Co3Se4 (tricobalt tetraselenide) (C2/m) by r2SCAN+rVV10 → highest magnetic moment on any atom 2.04 μB, magnetization 0.00 T, absolute value of the spin polarization at EF 0.00 %, min(E_non-FM) − EFM -63 meV per magnetic atom